When an O atom (bonded to 3 In and 1 Zn; 2.85 Å from the defect) at an O vacancy holding one H (charge +1; as H on metal; the missing O was bonded to 2 In and 1 Zn; nearest metals In at 1.9 Å, In at 2.2 Å, Zn at 3.0 Å, Ga at 3.2 Å and In at 3.7 Å) in a-In–Ga–Zn–O with cation ratio In:Ga:Zn = 3:1:1 is calculated with LAK on r²SCAN geometries (remark: such values missed their lab check; a learned potential made the glass; includes a lasting rearrangement of the glass), the ¹⁷O quadrupole coupling constant (C_Q) is 2.89 MHz.

We ran HSE06 on r²SCAN geometries on an O atom (bonded to 1 In, 1 Ga and 1 Zn; to 1 In, 1 Ga and 2 Zn without the defect; 2.76 Å from the defect) at an O vacancy (charge 0; the missing O was bonded to 3 In and 1 Ga; nearest metals In at 1.5 Å, In at 2.1 Å, In at 2.4 Å, Ga at 2.8 Å and In at 3.7 Å) in amorphous InGaZnO₄ cooled from the melt at 270 K/ps (remark: such values missed their lab check; a learned potential made the glass; the sign means little, as η is near 1) and found that its ¹⁷O quadrupole coupling constant (C_Q) is 3.22 MHz.

We ran LAK on r²SCAN geometries on an O atom (bonded to 3 In and 1 Zn; 3.27 Å from the defect) at an O vacancy holding one H (charge +1; as H on metal; the missing O was bonded to 2 In and 1 Ga; nearest metals In at 2.1 Å, In at 2.1 Å, Ga at 2.8 Å, Zn at 3.7 Å and Ga at 3.9 Å) in amorphous In-Ga-Zn oxide (In:Ga:Zn = 2:1:1) (remark: such values missed their lab check; a learned potential made the glass; includes a lasting rearrangement of the glass) and found that its ¹⁷O quadrupole coupling constant (C_Q) is 2.57 MHz.

We ran LAK on r²SCAN geometries on an O atom (bonded to 1 In, 1 Ga and 2 Zn; to 1 In, 1 Ga and 1 Zn without the defect; 1.45 Å from the defect) at interstitial H (charge -1; as a hydroxyl; nearest metals Ga at 2.2 Å, Zn at 2.2 Å, Ga at 2.5 Å, Zn at 2.6 Å and In at 3.1 Å) in amorphous In-Ga-Zn oxide (In:Ga:Zn = 4:2:3) (remark: such values missed their lab check; a learned potential made the glass; metals trap two of the electrons, and in HSE06 such forms are almost never as stable as charge +1; includes a lasting rearrangement of the glass) and found that its ¹⁷O quadrupole coupling constant (C_Q) is -2.39 MHz.

We ran r²SCAN on an O atom (bonded to 1 In, 1 Ga and 2 Zn; 2.63 Å from the defect) at an O vacancy holding one H (charge +1; as H on metal; the missing O was bonded to 1 Ga and 3 Zn; nearest metals Ga at 1.7 Å, Zn at 2.1 Å, Zn at 2.4 Å, Zn at 2.8 Å and Zn at 3.3 Å) in a-In–Ga–Zn–O with cation ratio In:Ga:Zn = 1:3:6 (remark: such values missed their lab check; a learned potential made the glass) and found that its ¹⁷O quadrupole coupling constant (C_Q) is -2.64 MHz and its asymmetry parameter of the nuclear quadrupole interaction is 0.70.

We ran LAK on r²SCAN geometries on an O atom (bonded to 2 In and 1 Zn; 2.89 Å from the defect) at an O vacancy holding one H (charge +1; as H on metal; the missing O was bonded to 3 In; nearest metals In at 2.1 Å, In at 2.3 Å, In at 2.6 Å, In at 2.9 Å and In at 3.3 Å) in a-In–Ga–Zn–O with cation ratio In:Ga:Zn = 5:1:6 (remark: such values missed their lab check; a learned potential made the glass) and found that its ¹⁷O quadrupole coupling constant (C_Q) is 4.36 MHz.

When an O atom (bonded to 2 In and 2 Zn; 3.30 Å from the defect) at interstitial H (charge -1; as a hydroxyl; nearest metals In at 2.6 Å, Zn at 2.7 Å, In at 2.8 Å, Zn at 2.8 Å and Zn at 2.9 Å) in amorphous indium-zinc oxide (1:2 In:Zn) is calculated with HSE06 on r²SCAN geometries (remark: such values missed their lab check; a learned potential made the glass; metals trap two of the electrons, and in HSE06 such forms are almost never as stable as charge +1; includes a lasting rearrangement of the glass), the ¹⁷O quadrupole coupling constant (C_Q) is 1.55 MHz.

When an O atom (bonded to 3 In and 1 Zn at 2.05 to 2.42 Å) in amorphous indium-zinc oxide (1:1 In:Zn) (defect-free, melt-quenched sample 3) is calculated with r²SCAN (remark: such values missed their lab check; a learned potential made the glass), the ¹⁷O quadrupole coupling constant (C_Q) is 3.96 MHz and the asymmetry parameter of the nuclear quadrupole interaction is 0.38.

We ran LAK on r²SCAN geometries on an O atom (bonded to 3 In and 1 Ga; 3.63 Å from the defect) at interstitial H (charge +1; as a hydroxyl; nearest metals In at 2.7 Å, In at 2.8 Å, In at 2.8 Å, In at 3.0 Å and In at 3.0 Å) in amorphous indium-gallium oxide (3:1 In:Ga) (remark: such values missed their lab check; a learned potential made the glass; includes a lasting rearrangement of the glass) and found that its ¹⁷O quadrupole coupling constant (C_Q) is 1.57 MHz.

We ran HSE06 on r²SCAN geometries on an O atom (bonded to 1 In, 1 Ga and 2 Zn; 3.39 Å from the defect) at an O vacancy (charge +2; the missing O was bonded to 1 In and 3 Zn; nearest metals Zn at 1.8 Å, Zn at 2.7 Å, In at 3.1 Å, Zn at 3.5 Å and Ga at 3.6 Å) in a-In–Ga–Zn–O with cation ratio In:Ga:Zn = 2:1:2 (remark: such values missed their lab check; a learned potential made the glass; includes a lasting rearrangement of the glass; the sign means little, as η is near 1) and found that its ¹⁷O quadrupole coupling constant (C_Q) is -2.81 MHz.

We ran r²SCAN on an O atom (bonded to 1 Ga and 3 Zn; 3.53 Å from the defect) at interstitial H (charge -1; as a hydroxyl; nearest metals Zn at 2.2 Å, Ga at 2.3 Å, Zn at 2.5 Å, Zn at 2.6 Å and Zn at 2.7 Å) in amorphous gallium-zinc oxide (1:5 Ga:Zn) (remark: such values missed their lab check; a learned potential made the glass; metals trap two of the electrons, and in HSE06 such forms are almost never as stable as charge +1; includes a lasting rearrangement of the glass) and found that its ¹⁷O quadrupole coupling constant (C_Q) is -2.88 MHz and its asymmetry parameter of the nuclear quadrupole interaction is 0.60.

When an O atom (bonded to 3 Ga; 3.47 Å from the defect) at interstitial H (charge -1; as H on metal; nearest metals Ga at 1.5 Å, Ga at 2.3 Å, Ga at 3.0 Å, Ga at 3.4 Å and Ga at 3.5 Å) in amorphous Ga2O3 is calculated with HSE06 on r²SCAN geometries (remark: such values missed their lab check; a learned potential made the glass; usually not the lowest form at this charge; includes a lasting rearrangement of the glass), the ¹⁷O quadrupole coupling constant (C_Q) is 6.31 MHz.

When an O atom (bonded to 2 In and 2 Ga at 1.83 to 2.54 Å) in amorphous indium-gallium oxide (1:5 In:Ga) (defect-free, melt-quenched sample 1) is calculated with r²SCAN with semicore states (remark: such values missed their lab check; a learned potential made the glass), the ¹⁷O quadrupole coupling constant (C_Q) is -3.24 MHz.

We ran LAK on r²SCAN geometries on an O atom (bonded to 2 In, 1 Ga and 1 Zn; 2.81 Å from the defect) at an O vacancy holding two H (charge 0; as two H on metals; the missing O was bonded to 2 In and 1 Zn; nearest metals In at 2.0 Å, Zn at 2.3 Å, In at 2.4 Å, Ga at 2.8 Å and Ga at 3.4 Å) in a-In–Ga–Zn–O with cation ratio In:Ga:Zn = 3:2:1 (remark: such values missed their lab check; a learned potential made the glass) and found that its ¹⁷O quadrupole coupling constant (C_Q) is 1.67 MHz.

We ran r²SCAN on an O atom (bonded to 1 In and 3 Zn at 1.89 to 2.38 Å) in a-In–Ga–Zn–O with cation ratio In:Ga:Zn = 1:1:4 (defect-free, melt-quenched sample 1) (remark: such values missed their lab check; a learned potential made the glass) and found that its ¹⁷O quadrupole coupling constant (C_Q) is 2.51 MHz and its asymmetry parameter of the nuclear quadrupole interaction is 0.23.

When an O atom (bonded to 1 Ga and 3 Zn at 1.97 to 2.06 Å) in amorphous In-Ga-Zn oxide (In:Ga:Zn = 2:1:3) (defect-free, quenched sample 2) is calculated with HSE06 on r²SCAN geometries (remark: such values missed their lab check; a learned potential made the glass), the ¹⁷O quadrupole coupling constant (C_Q) is 3.64 MHz.